Calculated properties

a-InGaZnO (In:Ga:Zn = 3:1:2), O atom (bonded to 3 In and 1 Zn; 2.80 Å from the defect) at an O vacancy with one H 2.1 Å away (charge -1; as H on metal; the missing O was bonded to 3 In; the metals nearest to the vacant site are In at 1.8 Å, In at 2.1 Å, In at 2.5 Å, In at 3.7 Å and In at 3.7 Å) | r2SCAN meta-GGA (remark: not checked against measurements; a learned potential made the glass; the structure isn't a minimum in HSE06; it may ionize in a larger cell; metals trap two of the electrons, and in HSE06 such forms are almost never as stable as charge +1; without the cell's charged background, about 0.2 eV higher per unit of positive charge; with the core hole its sign may differ) | O 1s XPS binding energy shift (initial-state approximation) referenced to the mean of all O sites in the defect-free film 0.03 eV | initial-state O 1s core-level binding energy shift relative to the same atom in the defect-free structure 0.11 eV
a-InGaZnO (In:Ga:Zn = 5:1:3), Zn atom (bonded to 4 O; 3.28 Å from the defect) at an O vacancy with one H 2.4 Å away (charge -1; as H on metal; the missing O was bonded to 2 In, 1 Ga and 1 Zn; the metals nearest to the vacant site are In at 1.5 Å, In at 1.8 Å, Zn at 2.6 Å, Ga at 2.9 Å and Zn at 3.7 Å) | HSE06 on r2SCAN geometries (remark: such values missed their lab check; a learned potential made the glass; it may ionize in a larger cell; metals trap two of the electrons, and in HSE06 such forms are almost never as stable as charge +1; the sign means little, as η is near 1) | zinc-67 quadrupolar coupling C_Q 10.9 MHz
CH$_2$CC on the θ-CuAl$_2$(101) surface terminated by Al and Cu | rev-vdW-DF2 | shortest interfacial C–Al bond, adsorbate C to surface Al 2.00 Å | shortest interfacial C–Cu bond, adsorbate C to surface Cu 2.21 Å | longest C-C bond length in the adsorbate 1.45 Å | largest C-H bond length inside the adsorbate 1.10 Å
C migration along the Σ9 (114)[1-10] symmetric tilt GB of bcc Mo | r2SCAN meta-GGA (remark: this method missed its lab check) | activation enthalpy of diffusion in the [1-10] direction, including any defect formation enthalpy 1.65 eV | activation enthalpy of diffusion in the [22-1] direction, including any defect formation enthalpy 3.46 eV | activation energy difference relative to bulk diffusion, along the easiest direction 0.33 eV | segregation-corrected activation energy difference, Q$_{gb}$ + E$_{seg}$ − Q$_{bulk}$ (easiest direction) -2.41 eV
HfN (Fm-3m, No. 225), sheared along [11-2] on (111), cell otherwise free to relax | r2SCAN meta-GGA | stiffness of the softest long-wavelength acoustic mode at a shear strain of 21% 68.5 GPa | stiffness of the softest long-wavelength acoustic mode at a shear strain of 24.5% 39.0 GPa
Al$_{0.75}$Sc$_{0.25}$N (rock salt, NaCl type) with 2.08% of the cation sites and 2.08% of the N sites left vacant as compensating vacancies, fully relaxed, single Al$_{35}$Sc$_{12}$N$_{47}$ SQS | HSE06 on r2SCAN+rVV10 geometries (remark: the same calculation in r2SCAN+rVV10 missed its lab check) | energy relative to the wurtzite phase 124.0 meV per formula unit
MgZnSe2 (P-4m2), C on Zn's site, an ordered alloy | HSE06 hybrid DFT | ZPL energy for hole capture by the 0 charge state 1.76 eV | structural relaxation energy after a defect of charge 0 captures a hole 0.81 eV | avg. phonon energy (h⁺ capture at q = 0) 20 meV | lower-bound Huang-Rhys factor for capture of a hole by the defect with charge 0 39.6 | classical nonradiative hole-trapping barrier (defect charge 0 before capture) 0.28 eV | PL peak position for radiative hole capture by the 0 charge state 0.95 eV
gaseous BrF, name: bromine monofluoride | G0W0@ωB97X-D3(BJ)//ωB97X-D3(BJ) (remark: not checked against measurements) | E$_B$ of occupied level 4 (numbered from the HOMO, degenerate levels grouped) 25.6 eV | E$_B$ of occupied level 5 (numbered from the HOMO, degenerate levels grouped) 37.5 eV
the reaction Al(CH3)2Cl* + NiCl2* → Al(CH3)2Cl2* + NiCl* on Al/Ni-terminated NiAl(110) | harmonic transition-state theory on RPBE//rev-vdW-DF2 (remark: further bonds break past the saddle) | log10 k$_{fwd}$ (s⁻¹ per site, unit coverages) at 200 °C 8.3 | log10 k$_{fwd}$ (s⁻¹ per site, unit coverages) at 300 °C 9.0 | log10 k$_{fwd}$ (s⁻¹ per site, unit coverages) at 400 °C 9.5 | base-10 logarithm of the per-site reverse rate constant in s⁻¹ at 300 °C and unit coverages 8.8
the gas-phase protolysis Al(CH3)2Cl + CH3SH → Al(CH3S)(CH3)2 + HCl | PBE0-D3(BJ)//ωB97X-D3(BJ) | Δ$_r$H(298 K) 57.8 kJ mol⁻¹
C (Fd-3m), Al on C's site next to Al on C's site, charge +1, spin 1/2, about Cs symmetry, nucleus: C with 3 C at 1.49 to 1.63 Å and 2 Al at 1.79 to 2.26 Å, 4.17 Å from the atom with the most spin | PBEsol on HSE06 geometries | ¹³C Fermi contact term a 7.29 MHz | dipolar part of the ¹³C hyperfine interaction, (A∥ − A$_{iso}$)/2 4.77 MHz | spin density integrated over the atom's Voronoi cell 0.037 electrons
surface-fluorinated monoclinic HfO$_2$(-111) (F areal density 18.3 nm⁻²), one impact of a neutral 25 eV Ar atom, tilted 30° from normal incidence, impact parameter 1.02 Å relative to F 1.2 Å above the top and 1.97 Å relative to F 1.0 Å above the top, 0 K, depth referenced to the highest host atom (negative above) | r2SCAN molecular dynamics (remark: one trajectory, not a mean) | projectile depth position (t = 33.1 fs) -2.07 Å | projectile depth position (t = 43.4 fs) -1.72 Å | projectile depth position (t = 79.5 fs) -2.34 Å | projectile depth position (t = 95.4 fs) -2.85 Å | projectile depth position (t = 112 fs) -3.42 Å | projectile depth position (t = 145.5 fs) -4.65 Å
amorphous In-Ga oxide (In:Ga = 1:1), H atom (neighbours In at 1.80 Å (which has 5 O), In at 2.12 Å (5 O); nearest O at 2.60 and 2.60 Å) at interstitial H (charge -1; as H on metal; nearest metals In at 1.8 Å, In at 2.1 Å, In at 3.1 Å, Ga at 3.3 Å and Ga at 3.3 Å) | LAK on r2SCAN geometries (remark: such values missed their lab check, which had only other elements; a learned potential made the glass; usually not the lowest form at this charge; includes a lasting rearrangement of the glass) | ²H QCC (C_Q) 0.069 MHz | η$_Q$ 0.10
wurtzite GaN with Gd on 33.3% of the cation sites, (0001) film at -3% biaxial strain, one quasi-random Ga32Gd16N48 cell, uniform polarization reversal through the layered hexagonal structure | HSE06 on r2SCAN+rVV10 geometries (remark: 4f levels left out) | calculated E$_g$ (at the transition state) 1.88 eV
amorphous Ga-Zn oxide (Ga:Zn = 5:1), O atom (of a hydroxyl; neighbours Ga at 1.92 Å (which has 5 O), Ga at 2.17 Å (5 O); H at 0.970 Å; 0.97 Å from the defect) at interstitial H (charge -1; as a hydroxyl; nearest metals Ga at 2.3 Å, Ga at 2.3 Å, Zn at 3.0 Å, Ga at 3.0 Å and Ga at 3.1 Å) | LAK on r2SCAN geometries (remark: such values missed their lab check; a learned potential made the glass; the structure isn't a minimum in HSE06; metals trap two of the electrons) | ¹⁷O QCC (C_Q) 6.19 MHz | η$_Q$ 0.87
Si, N$_{Si}$–Se$_{Si}$ pair, total magnetic moment 0 μB for q = +1 and 1 μB for q = 0 | DD-r2SCAN (remark: depends on the cell's size) | mass-weighted lattice relaxation ΔQ between the +1 and 0 charge states 0.54 amu^½ Å | maximum ionic displacement between the +1 and 0 charge states 0.03 Å
TiN(111) where the next N layer is entirely NH, reaction N-H* + WF6 → N-WF5* + HF (first ligand exchange), slab model with a 0.93 nm² lateral cell | rev-vdW-DF2//r2SCAN+rVV10 (remark: not checked against measurements; a structure isn't fully relaxed) | energy of reaction from isolated reactants to adsorbed products, before any product desorbs 0.37 eV | energy of desorption of the gaseous product 0.63 eV
pristine GaSb(110), etch step *SbH + HCl(g) → Cl (on 1 Ga) + *SbH-H (HCl splitting its H-Cl bond; once the site has reacted with 1 HCl), simulation box with 1.58 nm² in-plane area | r2SCAN+rVV10 (remark: its k-points omit Γ, so the gap may be too wide) | slab valence band maximum (VBM) including surface states, relative to vacuum, before reaction -5.32 eV | pre-reaction lowest unoccupied energy level of the slab with respect to vacuum -4.00 eV
thermal Ir ALD recipe on Ir(211) with Ir(HFAC)(CO)$_2$ dosed first and HCOOH second, doses: 10 Pa for 2 s then 100 Pa for 10 s, with 5 s purges, hfac: hexafluoroacetylacetonate | a mean-field microkinetic model on rev-vdW-DF2 (worse than guessing on published processes) (remark: this model missed its lab check; every site acts as a step edge in the model; the precursor already loosens a ligand as it lands; the model has no sink for the precursor's carbon, so any that stays limits growth; the precursor may go on decomposing, so the real window may end far lower; the film may be impure) | ALD window start temperature (temperature scan 50 to 400 °C) 375 °C
AlN, Sc$_{Al}$–Ti$_{Al}$ pair, charge 0, spin 1/2, about Cs symmetry, nucleus: Al with 4 N at 1.87 to 1.90 Å, 3.16 Å from the atom with the most spin, mean of 2 alike | HSE06 hybrid DFT (remark: the isotropic part lacks core polarization) | smallest-magnitude principal value of the ²⁷Al hyperfine tensor 12.5 MHz | principal ²⁷Al hyperfine coupling of second-largest magnitude 12.9 MHz | largest-magnitude principal value of the ²⁷Al hyperfine tensor 16.1 MHz
ordered Sc$_{0.125}$Al$_{0.875}$N (Cm, No. 8), point defect Sr$_{Al}$, atomically ordered alloy, substitution at the 2a Wyckoff site, 4 neighbouring N atoms, average site–N distance 1.91 Å | r2SCAN with HSE06 band edges + a polaron self-interaction correction (remark: the host's gap may be too narrow; this method missed its lab check) | E(1-/0) - E$_{VBM}$ 1.60 eV | E$_{CBM}$ - E(1-/0) 3.75 eV
product complex of the gas-phase protolysis Ni(CH2CHCH2)Cp + CH3C(O)OH → Ni(CH3C(O)O)Cp + CH3CHCH2, total electron spin 0 | PBE0-D3(BJ)//ωB97X-D3(BJ) (remark: not checked against measurements) | enthalpy relative to the separated reactants at 298 K -44.3 kJ mol⁻¹
the first intermediate in the aqueous cleavage of the Hf-O bond of Hf(OSiH3)2(OH)-OSiH3 (a cluster model of a silicate of Hf) by H2O2 (keeping its O-O bond), 3 further explicit waters, etchant at 1 mol/L, a path on which the metal first binds the new group; at this point: with the bond whole and a new group other than water on the metal | B3LYP-D4/C-PCM | d(Hf–O) for the bond to the leaving group 2.028 Å
the gas-phase ligand exchange Ga(CH3)3 + Al(N(CH3)2)3 → Ga(N(CH3)2)(CH3)2 + Al(N(CH3)2)2(CH3) | ωB97X-D3(BJ) | first reactant's reacting Ga–C bond length 1.97 Å | Mayer bond index for the Ga-C bond that reacts in the first reactant 1.03 | net charge on the Ga atom in reactant 1 by Hirshfeld partitioning 0.52 e | d(Al–N) of the reacting bond in the second reactant 1.78 Å | Al-N Mayer BO (reacting bond, reactant 2) 1.11 | aluminum partial charge in reactant 2 (Hirshfeld scheme) 0.58 e
amorphous In-Zn oxide (In:Zn = 1:2), O atom (neighbours Zn at 1.85 Å (which has 3 O), Zn at 1.97 Å (4 O), In at 2.11 Å (5 O), In at 2.46 Å (6 O)), defect-free, quenched sample 7, rearranged to a lower form, 1 eV broadening, energy scale calibrated to ZnO's measured peak | r2SCAN with a full core hole (remark: such values missed their lab check; a learned potential made the glass) | oxygen K-edge XAS onset (0.25 Mb cross-section threshold) 531.42 eV | center of gravity of the O K-edge absorption from 528 to 548 eV 538.55 eV | oxygen K-edge absorption peak energy (1st of 3 peaks) 532.4 eV | photon energy of O K-edge absorption peak 2 of 3 537.6 eV | hν at O K-edge XAS peak 3 of 3 542.9 eV
beta-Ga$_2$O$_3$ (C2/m, No. 12), Be$_{Ga}$–In$_{Ga}$ pair, charge +1, spin 1, on the Ga site with 4 O at a mean 1.84 Å and the Ga site with 6 O at a mean 2.00 Å, about C1 symmetry, nucleus: Ga with 6 O at 1.91 to 2.16 Å, 2.16 Å from the atom with the most spin | PBEsol on HSE06 geometries (remark: the isotropic part lacks core polarization) | gallium-69 contact hyperfine constant -21.4 MHz | anisotropic part (A∥ − a$_{iso}$)/2 of the ⁶⁹Ga hyperfine interaction -0.34 MHz
reaction Co(Me-amd)2* + O* → Co(Me-amd)* + CH3NC(CH3)(O)NCH3* on Co(0001), Me-amd: N,N'-dimethylacetamidinate | RPBE//rev-vdW-DF2 (remark: this method puts whole depositions too far uphill) | reaction energy for separately adsorbed reactants and products 0.88 eV
ordered Ga$_{0.75}$Al$_{0.25}$P (P-43m, No. 215), point defect As$_{P}$, atomically ordered alloy, each species in equilibrium with its pure elemental phase | r2SCAN with HSE06 band edges (remark: not checked against measurements) | ΔH$_f$ (E$_F$ = E$_{VBM}$ + E$_g$/2) 0.22 eV | stable charge state q at midgap E$_F$ 0.00 e
α-cristobalite SiO2(101) with 4.9 single silanols per nm², reaction O-TiBr3* + H2O → O-TiBr2(OH)* + HBr (co-reactant's ligand exchange; following O-H* + TiBr4 → O-TiBr3* + HBr; the grafted Ti is bonded to one O of the surface), 1.63 nm² cell | transition-state theory on HSE06-D3(BJ)//r2SCAN+rVV10 with a ωB97M-V cluster correction (remark: r2SCAN+rVV10 missed its lab check on barriers) | log10 of the first-order rate constant in s⁻¹ for barrier crossing from the adsorbed state at 400 °C 5.1
the second intermediate in the aqueous cleavage of the Si-O bond of Si(NH2)2(OH)-OSiH3 (a cluster model of silicon oxynitride) by F⁻ with NH4⁺, 3 further explicit waters, etchant at 1 mol/L, its parts already together, associative path; at this point: adduct | ωB97M-V/SMD//B3LYP-D4 | Si-O WBO (bond to leaving group) 0.66 | IAO charge on the central Si atom 1.84 e | intrinsic atomic orbital (IAO) charge of the departing oxygen -1.03 e
amorphous InGaZnO$_4$ with 6.9 OH/nm², band of the O-H stretch of OH bonded to Ga (one mode per cell) at the reacting site before the step O-ZrCl3* + H2O → O-ZrCl2(OH)* + HCl (earlier: ZrCl4 binds at O-H and loses Cl as HCl), computational cell 1.2 nm² in area | DFT (PBEsol) (remark: not checked against measurements; one small patch, and a learned potential made the glass; other bonds also changed, which the equation doesn't show) | infrared intensity per cell for polarization perpendicular to the surface 14 km/mol
bare GaN(10-10), surface Ga atom (bonded to 3 N, and to Cl of the adsorbate; level with the adsorbate-free surface's top heavy atom; one of 2 alike) beside intact adsorbed HfCl4, coverage 1.01 per nm² | r2SCAN on r2SCAN+rVV10 geometries | Bader atomic charge q(Ga) in the electronic ground state 1.58 e | Bader charge of Ga with the core hole (hole charge included) 1.87 e